DFT results

compound  case  theory  remark  result
P diffusion into the Si-terminated TaSi2(10-12) surface  1.0 P/nm², most stable surface site → most stable subsurface site within the top 2.15 Å  RPBE + harmonic transition-state theory on rescaled rev-vdW-DF2 geometries and vibrations  not checked against measurements; rough, as the saddle is mainly a motion of other atoms  log10 of the rate constant in s⁻¹ (200 °C) -33.8; log10 of the rate constant in s⁻¹ (300 °C) -25.7; log10 of the rate constant in s⁻¹ (400 °C) -20.0
amorphous mixed oxide of indium, gallium and zinc in the atomic proportions 10:1:1  O atom (of a hydroxyl; neighbours In at 2.15 Å (which has 5 O), In at 2.16 Å (5 O), In at 2.33 Å (6 O); H at 0.968 Å; 0.97 Å from the defect) at interstitial H (charge +1; as a hydroxyl; nearest metals In at 2.7 Å, In at 2.7 Å, In at 2.9 Å, Zn at 3.1 Å and In at 3.1 Å)  HSE06 on r²SCAN geometries  such values missed their lab check; a learned potential made the glass  quadrupole coupling C_Q of ¹⁷O -6.92 MHz; field-gradient asymmetry η 0.68
hydroxylated MgO(111), with 13.1 bridging OH per nm²  reaction O-H* + O-Mg(OH)* → (O)2Mg* + H2O (condensation; following O-H* + MgCp2 → O-Mg(C5H5)* + CpH and then O-Mg(C5H5)* + H2O → O-Mg(OH)* + CpH; the grafted Mg is bonded to one O and two OH of the surface), computational cell spanning 0.91 nm^2  HSE06-D3(BJ)//r²SCAN+rVV10  not checked against measurements; other bonds change too  reaction energy (to the separated products) 2.38 eV
pristine surface of amorphous Al2O3  surface O atom (bonded to 2 Al, and to Si of the adsorbate; 0.1 Å above the adsorbate-free surface's top heavy atom) beside reacted SiMe3Cl (split into C3H9Si (on O) and Cl (on Al)), coverage = 0.90/nm2  r²SCAN ΔSCF on r²SCAN+rVV10 geometries  its lab check passed, but had no case like this; one small patch, and a learned potential made the glass; other products may be lower  core-level O 1s binding energy (from the vacuum level of the adsorbate-free surface, calibrated to one measured line) 537.74 eV; core-level O 1s binding-energy shift (relative to the substrate's own line) 0.87 eV; initial-state part of the O 1s shift (relative to the substrate's own line) 0.85 eV; final-state (screening) part of the O 1s shift (relative to the substrate's own line) 0.02 eV
amorphous mixed oxide of indium, gallium and zinc in the atomic proportions 4:1:1  Zn atom (neighbours O at 1.86, 1.91, 2.01 and 2.17 Å; nearest metal In at 3.10 Å; 3.87 Å from the defect) at interstitial H (charge +1; as a hydroxyl; nearest metals Ga at 2.7 Å, Ga at 2.7 Å, In at 2.8 Å, In at 2.8 Å and In at 3.0 Å)  r²SCAN ΔSCF  not checked against measurements; a learned potential made the glass; without the cell's charged background, about 0.2 eV higher per unit of positive charge  core-level Zn 2p binding-energy shift (relative to its element's mean in the defect-free film) -0.47 eV
the reaction Ni(acac)2(g) + 16 O3(g) → Ni(s) + 10 CO2(g) + 7 H2(g) + 16 O2(g)  acac: acetylacetonate  RPBE//rev-vdW-DF2  this method missed its lab check, putting depositions too far uphill  electronic reaction energy -54.12 eV; reaction free energy with each gas at 1 bar (200 °C) -65.45 eV; reaction free energy with each gas at 1 bar (300 °C) -67.58 eV; reaction free energy with each gas at 1 bar (400 °C) -69.70 eV
reaction Ni(acac)2(g) + 1/3 Si3H8(g) → NiSi(s) + 2 Hacac(g) + 1/3 H2(g)  Hacac: acetylacetone (enol), acac: acetylacetonate  rev-vdW-DF2  this method missed its lab check, putting depositions too far uphill  electronic reaction energy -1.82 eV; reaction free energy with each gas at 1 bar (200 °C) -2.46 eV; reaction free energy with each gas at 1 bar (300 °C) -2.60 eV; reaction free energy with each gas at 1 bar (400 °C) -2.74 eV
amorphous mixed oxide of indium, gallium and zinc in the atomic proportions 1:2:1  O atom (bonded to 3 In; 2.96 Å from the defect) at an O vacancy holding two H (charge +2; as one H on metal and a hydroxyl; the missing O was bonded to 1 In, 1 Ga and 1 Zn; nearest metals Zn at 1.9 Å, Ga at 2.1 Å, In at 2.9 Å, Ga at 3.3 Å and Ga at 3.3 Å)  r2SCAN  not checked against measurements; a learned potential made the glass; without the cell's charged background, about 0.2 eV higher per unit of positive charge; with the core hole its sign may differ  initial-state O 1s binding-energy shift (relative to its element's mean in the defect-free film) -0.24 eV; initial-state O 1s binding-energy shift (relative to the same atom without the defect) -0.10 eV
CH4* on Al/Co-terminated CoAl(110) precovered with 4.4 AlCl/nm²  periodic surface cell of 0.91 square nanometres  rev-vdW-DF2  the program warned about an electronic state  net Bader charge on the adsorbate -0.03 e; work function change on adsorption -0.08 eV; highest harmonic wavenumber of the adsorbate 3066 cm-1
wurtzite gallium mononitride  iron substituting for gallium adjacent to a nitrogen interstitial, M_tot = 3 μ_B at q = +1, M_tot = 4 μ_B at q = 0, metastable state at q = +1  HSE06  may be a broken-symmetry spin state; such barriers missed their lab check, and real ones can be far lower  classical capture barrier from the configuration-coordinate curves (electron capture at charge +1) 0.46 eV; Marcus capture barrier (electron capture at charge +1) 0.37 eV; classical capture barrier from the configuration-coordinate curves (hole capture at charge 0) 0.39 eV; Marcus capture barrier (hole capture at charge 0) 0.31 eV
a-InZnO (In:Zn = 1:2)  O atom (bonded to 4 Zn; 3.10 Å from the defect) at an O vacancy with one H 3.9 Å away (charge -1; as H on metal; the missing O was bonded to 1 In and 3 Zn; the metals nearest to the vacant site are In at 1.7 Å, Zn at 1.8 Å, In at 2.4 Å, In at 2.5 Å and Zn at 3.2 Å)  LAK on r²SCAN geometries  such values missed their lab check; a learned potential made the glass; it may ionize in a larger cell; metals trap two of the electrons, and in HSE06 such forms are almost never as stable as charge +1; includes a lasting rearrangement of the glass  quadrupole coupling C_Q of ¹⁷O -3.13 MHz
reaction Mo((CH3)3CN)2Cl2* → Mo(CH3C(CH2)(CH3)N)((CH3)3CN)Cl2* + H* on Mo(110) precovered with 9.1 NH per nm²  periodic surface cell of 1.75 square nanometres  harmonic transition-state theory on optB88-vdW//rev-vdW-DF2  the same calculation in rev-vdW-DF2 missed its lab check on clean surfaces' barriers; the layer rearranges into a higher form than its reference, and a lower one may exist; the layer has a lower arrangement that the search missed; may be too fast, as any rise to the separated fragments isn't counted  log10 of the forward rate constant in s⁻¹ (200 °C) 2.3; log10 of the forward rate constant in s⁻¹ (300 °C) 4.1; log10 of the forward rate constant in s⁻¹ (400 °C) 5.4
w-aluminium nitride  cadmium substituting for aluminum, charge +1, spin 1, about C1 symmetry, nucleus: Al with 4 N at 1.88 to 1.90 Å, 1.9 Å from the atom with the most spin, mean of 2 alike  DD-PBE0 on HSE06 geometries  the isotropic part lacks core polarization  isotropic ²⁷Al hyperfine coupling a -10.2 MHz; axial ²⁷Al hyperfine coupling b (A∥ = a + 2b) 0.42 MHz
wurtzite GaN co-doped with Li (8.33% of cation sites) and Ti (16.7% of cation sites)  zero pressure, single Ga36Ti8Li4N48 SQS realization, uniform (no nucleation or domain walls) switching through the layered hexagonal structure  PBEsol  the same calculation in r2SCAN+rVV10 missed its lab check; real films switch at far lower fields  intrinsic coercive field from the path's steepest slope (forward) 24.4 MV/cm; intrinsic coercive field from the path's steepest slope (backward) 25.8 MV/cm
InGaZnO4 (amorphous, low density, 4.75 g/cm³)  O atom (bonded to 1 In and 3 Zn; 3.51 Å from the defect) at an O vacancy holding one H (charge -1; as H on metal; the missing O was bonded to 3 In; nearest metals In at 1.7 Å, In at 1.7 Å, In at 2.2 Å, Zn at 3.1 Å and Zn at 3.3 Å)  LAK on r²SCAN geometries  such values missed their lab check; a learned potential made the glass; it may ionize in a larger cell; metals trap two of the electrons, and in HSE06 such forms are almost never as stable as charge +1  quadrupole coupling C_Q of ¹⁷O -1.71 MHz
a-GaZnO (Ga:Zn = 2:1)  Ga atom (bonded to 4 O at 1.83 to 1.88 Å), pristine, quenched model 7  r2SCAN  such values missed their lab check; a learned potential made the glass  quadrupole coupling C_Q of ⁷¹Ga 11.1 MHz; field-gradient asymmetry η 0.60